First-principles data

Formula & Symmetry & Method & ΔE$_{mix}$ vs. I4/mmm Pt$_2$CuGa and I4/mmm Pt$_2$AgGa [meV atom⁻¹] \\
\hline
Pt4CuAgGa2 & Cmmm & PET-OMAD-S (machine-learned potential) & 10.12 \\